{"compound": "monoclinic HfO2", "space_group": "P21/c", "system": "substitutional In on the Hf site next to a missing O atom (In_Hf–v_O), charge +1, on the O site with 3 Hf at 2.04 to 2.14 Å, atom: Hf with 6 O at 2.02 to 2.15 Å, 2.3 Å from the defect", "method": "r²SCAN ΔSCF", "remark": "such values missed their lab check, which had only other elements; the frozen core may make Hf's shifts 10 to 20% too large", "core-level Hf 4f binding-energy shift (relative to the perfect crystal) [eV]": 0.41, "initial-state part of the Hf 4f shift (relative to the perfect crystal) [eV]": 0.38, "final-state (screening) part of the Hf 4f shift (relative to the perfect crystal) [eV]": 0.03}
{"compound": "monoclinic HfO2(010) between TiN(001) electrodes with 7.5 more O per nm²", "system": "Hf atom (bonded to 7 O at 2.01 to 2.81 Å; 3.1 Å into the monoclinic HfO2(010) from the electrode's outer plane) in a stack", "method": "PBEsol ΔSCF on r²SCAN geometries", "remark": "atoms' shifts narrowly missed their lab check; one small model of the interface; the shift's zero is unsure by a few tenths of an eV; the frozen core made Hf's shifts 21% too large in test molecules", "core-level Hf 4f binding-energy shift (relative to the mean line 3 to 5.5 Å from the metal in the monoclinic HfO2(010)) [eV]": -0.06, "initial-state part of the Hf 4f shift (relative to the mean line 3 to 5.5 Å from the metal in the monoclinic HfO2(010)) [eV]": -0.03, "final-state (screening) part of the Hf 4f shift (relative to the mean line 3 to 5.5 Å from the metal in the monoclinic HfO2(010)) [eV]": -0.03}
{"compound": "monoclinic HfO2(001)/amorphous SiO2 stack", "system": "Hf atom (bonded to 6 O at 2.00 to 2.18 Å; 2.5 Å from the defect's centre; 1.6 Å into the monoclinic HfO2 from the interface) at an O vacancy (charge 0; 0.2 Å into the monoclinic HfO2 from the interface) in a stack", "method": "r²SCAN ΔSCF on HSE06 geometries", "remark": "atoms' shifts narrowly missed their lab check; one small model of the interface; the frozen core made Hf's shifts 21% too large in test molecules", "core-level Hf 4f binding-energy shift (relative to the mean line inside the monoclinic HfO2 without the defect) [eV]": -0.06}